First-principles data

With r²SCAN+rVV10, we obtain for the reaction LaCp3 → La(C5H5)2* + C5H5* (LaCp3 = tris(cyclopentadienyl)lanthanum) on amorphous HfO₂ with 6.7 OH/nm² (A = 1.19 nm² per cell) (remark: not checked against measurements; one patch of a glass that a learned potential made) a reaction energy to the adsorbed products relative to the separated reactants (annealed surface) of -1.40 eV.
With rev-vdW-DF2//r²SCAN+rVV10, we obtain for the reaction Ru(chd)(CO)3 → Ru(chd)(CO)2* + CO* (Ru(chd)(CO)3 = tricarbonyl(1,3-cyclohexadiene)ruthenium) at a full inhibitor layer of ethanol (bound by EtOH → C2H5O* + ½ H2; 6.7 per nm²), less one molecule per cell, on bare TiN(100) surface (A = 1.78 nm² per cell) (remark: not checked against measurements; an unconfirmed saddle) a ΔE_TS (vs. separated reactants) of 1.43 eV, a surface reaction barrier starting from the adsorbed state of 1.98 eV and a ΔE_TS, inhibited minus uninhibited surface, each at its best site of 1.89 eV.